TaC (I4/mmm), neutral Ta vacancy, under -1.6% of biaxial strain in the (001) plane, 32-atom cell, C-rich by DFT (PBE) -> formation enthalpy 2.51 eV
trigonal indium aluminum phosphide (InAlP2) (P3m1) by PET-OMAD-S (machine-learned potential) -> cell volume per atom 22.8 Å³/atom
hexagonal Ca2SbBr (11-20) surface (P-6m2), 5.3 Å thin film by HSE06@PBE -> theoretical E_g^dir 2.218 eV
trigonal calcium cadmium phosphide (CaCd2P2) (P-3m1), (11-20) face, 8.6 Å thin film by DFT (r2SCAN) -> electron affinity χ 3.39 eV